First-principles data

Ca3Ag8PbV16O48 [P422, tetragonal] | r2SCANh | atomic volume: 14.2 Å3/atom
Nb2HgC [P-3m1], (0001) surface | DFT-r2SCAN (remark: on (0001), nearest to Hg) | H2O dissociation barrier starting from the gas-phase molecule at the r2SCAN level: 1.34 eV | r²SCAN barrier height ΔE‡ for dissociating adsorbed H2O: 1.55 eV | r2SCAN TS energy for H2O dissociation relative to the gas-phase molecule and clean surface: 1.34 eV
Cu3ZnAlSnO6 [C2, monoclinic] | DFT-r2SCAN | mass per unit volume: 5.99 g/cm³ | energy above the lowest-energy combination of other phases: 44 meV per atom | cohesive energy: 4.67 eV/atom
In2Se5 [C2/c, monoclinic] | r2SCAN+rVV10 | enthalpy of formation: -0.46 eV/atom
HfTa2N2 [R-3m, rhombohedral] | DFT-r2SCAN | enthalpy of formation: -1.29 eV/atom
MnAlO3 [P-1, triclinic] | r2SCAN+U | mass per unit volume: 4.58 g/cm³ | energy above the lowest-energy combination of other phases: 45 meV per atom
stannous sulfate [Pnma, orthorhombic] | r2SCAN+rVV10 | enthalpy of formation: -1.52 eV/atom; vs experiment: formation enthalpy -887 kJ/mol, or -1.532 eV/atom (298.15 K)
alpha-sodium iridate | DFT-r2SCAN | atomic volume: 11.3 Å3/atom
beta-sodium gallate | a fit to the RPA's screening (on r2SCAN's bands) | screening wavenumber: 1.32 Å⁻¹
Zn3Re4Si5O6N10 [Pm, monoclinic] | DFT-PBEsol | mass per unit volume: 8.07 g/cm³ | energy above the lowest-energy combination of other phases: 110 meV per atom
MgCdGe2N4(010) slab [Pc, monoclinic], against: water | band alignment (HSE06, as a correction to r2SCAN+rVV10) | height of the HSE06 conduction band edge above the water reduction level at pH 7: 0.97 eV | VBM offset below the O₂/H₂O redox level at pH 7 (HSE06): 0.97 eV | minimum HSE06 band-edge margin of the lowest-energy surface for straddling the water redox potentials at neutral pH: 0.97 eV
LuTa3O9 [P21/m, monoclinic] | DFT-r2SCAN | bulk modulus: 154 GPa